Computed values

transition-state theory on r²SCAN+rVV10 run on amorphous Ta2O5 with 4.7 OH per nm², reaction MoCl5 → MoCl4* + Cl* at a full inhibitor layer of (dimethylamino)trimethylsilane (bound by SiMe3(NMe2) + H* → SiC3H9* + C2H7N; 3.9 per nm²), 1.27 nm² cell, gas at 10 Pa (remark: not checked against measurements; from a constrained structure, not a true saddle; includes a rearrangement of the surface; one patch of a glass that a learned potential made; the final products' energy is unknown; the slab has a lower form; with estimated vibrations) finished: log10 of the net rate per site in s⁻¹ at 250 °C, ignoring competing reactions = -27.3, log10 of the net rate per site in s⁻¹ at 400 °C, ignoring competing reactions = -21.2, log10 of the net rate per site in s⁻¹ at 550 °C, ignoring competing reactions = -17.3
transition-state theory on rev-vdW-DF2//r²SCAN+rVV10 run on amorphous MoO₃ with an OH density of 4.1 nm⁻², as a model of native Mo oxide, reaction C3H9OSi* + H* → C3H10OSi at a full inhibitor layer of (dimethylamino)trimethylsilane (bound by SiMe3(NMe2) + H* → SiC3H9* + C2H7N; 2.7 per nm²), 1.46 nm² of surface per supercell (remark: r2SCAN+rVV10 missed its lab check on layers' densities and losses; an approximate top, which may be no true saddle; one patch of a glass that a learned potential made; the loss may only thin the layer; with estimated vibrations) finished: log10 of the net rate per site in s⁻¹ at 150 °C, ignoring competing reactions = 1.1, log10 of the net rate per site in s⁻¹ at 250 °C, ignoring competing reactions = 3.5, log10 of the net rate per site in s⁻¹ at 350 °C, ignoring competing reactions = 5.1, log10 of the net rate per site in s⁻¹ at 450 °C, ignoring competing reactions = 6.3
transition-state theory on rev-vdW-DF2//r²SCAN+rVV10 run on amorphous Al2O3 with 7.2 OH per nm², reaction C6H13S* + H2 → HexSH + H* at a full inhibitor layer of hexanethiol (bound by HexSH + OH* → C6H13S* + H2O; 4.5 per nm²), 1.11 nm² cell, gas at 10 Pa (remark: r2SCAN+rVV10 missed its lab check on layers' densities and losses; an upper limit; one patch of a glass that a learned potential made; the slab has a lower form) finished: log10 of the net rate per site in s⁻¹ at 150 °C, ignoring competing reactions = -17.7, log10 of the net rate per site in s⁻¹ at 250 °C, ignoring competing reactions = -13.8, log10 of the net rate per site in s⁻¹ at 350 °C, ignoring competing reactions = -11.1, log10 of the net rate per site in s⁻¹ at 450 °C, ignoring competing reactions = -9.2
transition-state theory on rev-vdW-DF2//r²SCAN+rVV10 run on Cu₂O(100) model of the Cu native oxide, with 5.6 bridging OH sites per nm², reaction O-H* + Ru(EtCp)(NC4H4) → O-Ru(NC4H4)* + EtCpH (Ru(EtCp)(NC4H4) = (ethylcyclopentadienyl)(pyrrolyl)ruthenium), surface cell area 1.43 nm², p = 10 Pa (remark: this method missed its lab check on sticking probabilities; a lower path may exist; with estimated vibrations) finished: log10 of the net rate per site in s⁻¹ at 150 °C, ignoring competing reactions = -14.3, log10 of the net rate per site in s⁻¹ at 250 °C, ignoring competing reactions = -11.8, log10 of the net rate per site in s⁻¹ at 350 °C, ignoring competing reactions = -10.1, log10 of the net rate per site in s⁻¹ at 450 °C, ignoring competing reactions = -8.9
transition-state theory on optB88-vdW//r²SCAN+rVV10 run on W native oxide, modeled as a-WO₃ with 4.1 OH/nm², reaction butanal → C4H7O* + H* (as an enolate), surface cell area 1.46 nm², p = 10 Pa (remark: r2SCAN+rVV10 missed its lab check on sticking probabilities; a lower path may exist; one patch of a glass that a learned potential made; the product can fall back, so it assumes a further step that takes 1 s; with estimated vibrations) finished: log10 of the net rate per site in s⁻¹ at 150 °C, ignoring competing reactions = -12.4, log10 of the net rate per site in s⁻¹ at 250 °C, ignoring competing reactions = -12.7, log10 of the net rate per site in s⁻¹ at 350 °C, ignoring competing reactions = -13.0, log10 of the net rate per site in s⁻¹ at 450 °C, ignoring competing reactions = -13.3
transition-state theory on rev-vdW-DF2//r²SCAN+rVV10 run on bare W(110) slab, reaction [C6H5N]H* + Hf(OiPr)4 → [C6H5N]Hf(OiPr)3* + iPrOH (Hf(OiPr)4 = tetraisopropoxohafnium) at a full inhibitor layer of aniline (bound by aniline → C6H6N* + ½ H2; 2.0 per nm²), surface cell area 1.48 nm², p = 10 Pa (remark: not checked against measurements; with estimated vibrations) finished: log10 of the net rate per site in s⁻¹ at 150 °C, ignoring competing reactions = 4.1, log10 of the net rate per site in s⁻¹ at 250 °C, ignoring competing reactions = 3.6, log10 of the net rate per site in s⁻¹ at 350 °C, ignoring competing reactions = 2.2
transition-state theory on HSE06-D3(BJ)//r²SCAN+rVV10 run on H-capped silicon (100)-(2×1) surface, one H on each atom of the dimers, reaction Si-H* + TiBr4 → Si-TiBr3* + HBr, surface cell area 1.18 nm², p = 10 Pa (remark: r2SCAN+rVV10 missed its lab check on sticking probabilities; with estimated vibrations) finished: log10 of the net rate per site in s⁻¹ at 150 °C, ignoring competing reactions = -10.9, log10 of the net rate per site in s⁻¹ at 250 °C, ignoring competing reactions = -9.0, log10 of the net rate per site in s⁻¹ at 350 °C, ignoring competing reactions = -7.6, log10 of the net rate per site in s⁻¹ at 450 °C, ignoring competing reactions = -6.6
transition-state theory on r²SCAN+rVV10 run on TiN(111) with a full monolayer of O at the next-layer N lattice sites and 1/3 ML H bonded to O, reaction O-H* + HfCpCl3 → O-Hf(C5H5)Cl2* + HCl (HfCpCl3 = trichloro(cyclopentadienyl)hafnium), surface cell area 0.93 nm², p = 10 Pa (remark: this method missed its lab check on sticking probabilities; a lower path may exist; other bonds change too) finished: log10 of the net rate per site in s⁻¹ at 150 °C, ignoring competing reactions = -0.5, log10 of the net rate per site in s⁻¹ at 250 °C, ignoring competing reactions = -0.8, log10 of the net rate per site in s⁻¹ at 350 °C, ignoring competing reactions = -1.0, log10 of the net rate per site in s⁻¹ at 450 °C, ignoring competing reactions = -1.1